Computed values

Compound	Space group	Case	Functional	Te p-projected share of the lowest unoccupied states of the isolated monolayer [%]
As2Te2S	R-3m	orbitals: As S Te	r2SCAN+D3	24